DFT results

Li8S3O (space group Pm-3m) | DFT-PBE | highest phonon frequency at q = 0 for the cell used in the calculation 562.9 cm-1
cubic perovskite strontium stannate | DFT-PBEsol | highest phonon frequency at q = 0 for the cell used in the calculation 810.9 cm-1
tetragonal ordered InSb0.5P0.5 (space group P-4m2, #115) | DFT (LDA) | highest phonon frequency at q = 0 for the cell used in the calculation 293.4 cm-1 | ΔE_mix vs. F-43m InSb and F-43m InP 48.41 meV/atom
monoclinic Hf4Te3SO20 (space group Pm, #6) | SevenNet-l3i5 (machine-learned potential) | highest phonon frequency at q = 0 for the cell used in the calculation 1049 cm-1 | ΔE_mix vs. Pnma HfSO5 and Pnma HfTeO5 5.075 meV/atom
Ti2GeO6 (space group C222) | MACE-MPA-0 (machine-learned potential) | highest phonon frequency at q = 0 for the cell used in the calculation 925.1 cm-1
tetragonal ordered PbTe0.5Se0.5 (space group P4/mmm, #123) | DFT-PBEsol | highest phonon frequency at q = 0 for the cell used in the calculation 101.1 cm-1
CsCoCl3 (space group P63/mmc) | MACE-MPA-0 (machine-learned potential) | highest phonon frequency at q = 0 for the cell used in the calculation 246.6 cm-1
BaS2 (space group C2/c) | DFT-r2SCAN | highest phonon frequency at q = 0 for the cell used in the calculation 476.7 cm-1
orthorhombic Y2ScAl2In3N8 (space group Cmm2, #35) | DFT-PBE | highest phonon frequency at q = 0 for the cell used in the calculation 668.0 cm-1
cubic ordered Si0.125Ge0.875 (space group P-43m, #215) | GFN1-xTB (tight binding) | highest phonon frequency at q = 0 for the cell used in the calculation 305.8 cm-1 | ΔE_mix vs. Fd-3m Ge and Fd-3m Si -19.14 meV/atom
defect chalcopyrite cadmium indium selenide | DFT-PBE | highest phonon frequency at q = 0 for the cell used in the calculation 201.3 cm-1
tetragonal SnPbSe2 (space group P4/mmm, #123) | DFT-PBEsol | highest phonon frequency at q = 0 for the cell used in the calculation 102.2 cm-1
cubic CsRbW4O12 (space group F-43m, #216) | PET-MAD-S 1.6 (machine-learned potential) | highest phonon frequency at q = 0 for the cell used in the calculation 685.1 cm-1
HfZrS6 (space group Pm) | PBE+D3(BJ) | highest phonon frequency at q = 0 for the cell used in the calculation 512.2 cm-1 | ΔE_mix vs. P21/m HfS3 and P21/m ZrS3 0.384 meV/atom
rhombohedral Sc3GaO6 (space group R3, #146) | DFT-PBEsol | highest phonon frequency at q = 0 for the cell used in the calculation 641.9 cm-1 | ΔE_mix vs. R-3c Sc2O3 and R-3c Ga2O3 24.25 meV/atom
monoclinic InBiTaSbO8 (space group Cm, #8) | SevenNet-0+D3(BJ) (machine-learned potential) | highest phonon frequency at q = 0 for the cell used in the calculation 867.2 cm-1
tetragonal ordered Sn0.5Ge0.5S2 (space group I4_1/a, #88) | r2SCAN+D3(BJ)-ATM | highest phonon frequency at q = 0 for the cell used in the calculation 431.8 cm-1 | ΔE_mix vs. P42/nmc GeS2 and P42/nmc SnS2 -3.361 meV/atom
orthorhombic MgZn2HgSe4 (space group Pmm2, #25) | DFT (LDA) | highest phonon frequency at q = 0 for the cell used in the calculation 319.6 cm-1
tetragonal LaY2BiSe4 (space group P4/mmm, #123) | PET-OMat-S (machine-learned potential) | highest phonon frequency at q = 0 for the cell used in the calculation 193.4 cm-1
orthorhombic Li4SiCPN3 (space group Amm2, #38) | DFT-PBEsol | highest phonon frequency at q = 0 for the cell used in the calculation 1971 cm-1
orthorhombic calcium chloride (space group Pnnm, #58) | DFT-PBEsol | highest phonon frequency at q = 0 for the cell used in the calculation 248.5 cm-1
Cs2CdCl3F (space group I4mm) | SevenNet-l3i5 (machine-learned potential) | highest phonon frequency at q = 0 for the cell used in the calculation 307.7 cm-1
rhombohedral Sr2HfZrO6 (space group R3m, #160) | SevenNet-0 (machine-learned potential) | highest phonon frequency at q = 0 for the cell used in the calculation 828.2 cm-1
cubic ordered Al0.75Ga0.25P (space group P-43m, #215) | CHGNet 0.3.0 (machine-learned potential) | highest phonon frequency at q = 0 for the cell used in the calculation 264.8 cm-1